Simulation summary

With r2SCAN+rVV10, we obtain for hexagonal Zr3O (space group P6_322, hexagonal) an electronic DOS in a window of about ±0.2 eV centered on the Fermi energy of 0.626 states/eV per atom.
With AM05, we obtain for tetragonal Pt2AgZn (space group P4/mmm, tetragonal) (at 6 GPa) an electronic DOS in a window of about ±0.2 eV centered on the Fermi energy of 0.319 states/eV per atom.
With HSE06 hybrid DFT, we obtain for AgNiZn2 (space group P4/mmm) an electronic DOS in a window of about ±0.2 eV centered on the Fermi energy of 0.364 states/eV per atom and an average electron speed at the Fermi level of 8.215 10⁵ m/s.
With rev-vdW-DF2, we obtain for orthorhombic Zr2Ni2Sn (space group Cmmm, orthorhombic) (+1.5% (010) biaxial strain) an electronic DOS in a window of about ±0.2 eV centered on the Fermi energy of 0.686 states/eV per atom, a ΔE vs. the undeformed cell of 5.350 meV atom⁻¹ and a mean in-plane stress σ∥ (positive = tensile) of 3.169 GPa.
With rSCAN, we obtain for CaWF6 (space group Fm-3m) (remark: doubtful: the average over energy may be far from the value at the Fermi level itself, and can even change the other way) an electronic DOS in a window of about ±0.2 eV centered on the Fermi energy of 1.877 states/eV per atom.
With OFR2, we obtain for Zr5Ta (space group P-62m) (on the lattice of Ti5Ta) (remark: doubtful) an electronic DOS in a window of about ±0.2 eV centered on the Fermi energy of 1.180 states/eV per atom.
With r2SCAN+rVV10, we obtain for Co3AlNi2 (space group P3m1) an electronic DOS in a window of about ±0.2 eV centered on the Fermi energy of 0.784 states/eV per atom, an electron spin polarization in an energy window around EF of -58.63 % and a largest atomic spin magnetic moment of 1.959 Bohr magnetons.
Calculations on rhombohedral Nb2PdC (space group R-3m, rhombohedral) with DFT (PBEsol) yield an electronic DOS in a window of about ±0.2 eV centered on the Fermi energy of 0.662 states/eV per atom, an average electron speed at the Fermi level of 4.224 10⁵ m/s, a Voigt–Reuss–Hill shear modulus of 78.81 GPa, an isotropic Young's modulus in the Voigt–Reuss–Hill (VRH) scheme of 211.0 GPa, an elastic tensor component C11 of 355.8 GPa and an elastic tensor component C12 of 154.5 GPa.
With HISS, we obtain for cubic Co3Si (space group Pm-3m, cubic) (+1.5% (111) biaxial strain) an electronic DOS in a window of about ±0.2 eV centered on the Fermi energy of 0.148 states/eV per atom, an electron spin polarization in an energy window around EF of 74.53 %, a largest atomic spin magnetic moment of 1.728 Bohr magnetons, a ΔE vs. the undeformed cell of 5.975 meV atom⁻¹ and a mean in-plane stress σ∥ (positive = tensile) of 5.335 GPa.
Calculations on tetragonal TiRu2P2 (space group I4/mmm, tetragonal) (keeping the ScRu2P2 lattice) with HSE06 hybrid DFT yield an electronic DOS in a window of about ±0.2 eV centered on the Fermi energy of 0.419 states/eV per atom.
Calculations on tetragonal Zr3Cu2 (space group I4/mmm, tetragonal) with DFT-LDA yield an electronic DOS in a window of about ±0.2 eV centered on the Fermi energy of 0.787 states/eV per atom.
With r2SCAN+D3(BJ)-ATM, we obtain for tetragonal CaAg3Ge (space group P4mm, tetragonal) an electronic DOS in a window of about ±0.2 eV centered on the Fermi energy of 0.446 states/eV per atom, an intraband plasma frequency ωp (isotropic average) of 5.048 eV, a Drude plasma frequency for light polarized in the basal plane of 5.048 eV, a free-carrier plasma energy in the c direction of 5.050 eV, a bulk resistivity × MFP, directional mean of 14.35 10⁻¹⁶ Ω m² and a product of resistivity and electron mean free path in the ab plane of 14.15 10⁻¹⁶ Ω m².
With SOGGA, we obtain for tetragonal MnFe2Al3 (space group P4/mmm, tetragonal) an electronic DOS in a window of about ±0.2 eV centered on the Fermi energy of 0.923 states/eV per atom, an electron spin polarization in an energy window around EF of -70.01 % and a largest atomic spin magnetic moment of 2.151 Bohr magnetons.
Calculations on FePt4 (space group I4/m) with HSE06 hybrid DFT yield an electronic DOS in a window of about ±0.2 eV centered on the Fermi energy of 0.597 states/eV per atom, an electron spin polarization in an energy window around EF of -46.81 %, a Voigt–Reuss–Hill shear modulus of 63.78 GPa, an isotropic Young's modulus in the Voigt–Reuss–Hill (VRH) scheme of 175.6 GPa, an elastic tensor component C11 of 323.7 GPa and an elastic tensor component C12 of 206.6 GPa.
Calculations on orthorhombic Al4N3Sb (space group Pmm2, orthorhombic) (keeping the Al4N3As lattice) with DFT-LDA yield an electronic DOS in a window of about ±0.2 eV centered on the Fermi energy of 0.118 states/eV per atom.
With HISS, we obtain for tetragonal Pt2CuZn (space group P4/mmm, tetragonal) an electronic DOS in a window of about ±0.2 eV centered on the Fermi energy of 0.241 states/eV per atom, an average electron speed at the Fermi level of 10.96 10⁵ m/s, a Voigt–Reuss–Hill shear modulus of 69.28 GPa, an isotropic Young's modulus in the Voigt–Reuss–Hill (VRH) scheme of 186.0 GPa, an elastic tensor component C11 of 274.3 GPa and an elastic tensor component C12 of 164.4 GPa.
Calculations on Heusler MnCo2Si (space group Fm-3m) with BLYP yield an electronic DOS in a window of about ±0.2 eV centered on the Fermi energy of 0.315 states/eV per atom, an average electron speed at the Fermi level of 5.093 10⁵ m/s, an electron spin polarization in an energy window around EF of 99.53 % and a largest atomic spin magnetic moment of 3.000 Bohr magnetons. Measurements on it find an ordered moment of 3.57 μB (Heusler, for Mn).
With DFT-LDA, we obtain for cubic CuPd2In (space group Fm-3m, cubic) an electronic DOS in a window of about ±0.2 eV centered on the Fermi energy of 0.394 states/eV per atom and an average electron speed at the Fermi level of 8.168 10⁵ m/s.
Calculations on hexagonal MoNi5 (space group P-62m, hexagonal) with DFT (PBEsol) yield an electronic DOS in a window of about ±0.2 eV centered on the Fermi energy of 1.158 states/eV per atom, a Voigt–Reuss–Hill shear modulus of 87.34 GPa, an isotropic Young's modulus in the Voigt–Reuss–Hill (VRH) scheme of 234.8 GPa, an elastic tensor component C11 of 391.0 GPa, an elastic tensor component C12 of 202.7 GPa and an elastic tensor component C13 of 160.8 GPa.
Calculations on orthorhombic Nb3B4 (space group Immm, orthorhombic) with HISS yield an electronic DOS in a window of about ±0.2 eV centered on the Fermi energy of 0.236 states/eV per atom.
Calculations on cubic Cs2KAgF6 (space group Fm-3m, cubic) with HSEsol (remark: doubtful: a missing or small moment may come from starting with too little spin, or none) yield an electronic DOS in a window of about ±0.2 eV centered on the Fermi energy of 1.015 states/eV per atom.
With DFT-LDA, we obtain for cubic NiAlP (space group F-43m, cubic) an electronic DOS in a window of about ±0.2 eV centered on the Fermi energy of 0.179 states/eV per atom, an average electron speed at the Fermi level of 4.863 10⁵ m/s, a Voigt–Reuss–Hill shear modulus of 52.42 GPa, an isotropic Young's modulus in the Voigt–Reuss–Hill (VRH) scheme of 141.7 GPa, an elastic tensor component C11 of 197.2 GPa and an elastic tensor component C12 of 140.3 GPa.
With LAK, we obtain for CoRh4Al5 (space group P4/m) an electronic DOS in a window of about ±0.2 eV centered on the Fermi energy of 0.267 states/eV per atom.
Calculations on cubic Rb2NaCdF6 (space group Fm-3m, cubic) with r2SCAN+SOC (remark: doubtful: the average over energy may be far from the value at the Fermi level itself, and can even change the other way) yield an electronic DOS in a window of about ±0.2 eV centered on the Fermi energy of 0.840 states/eV per atom.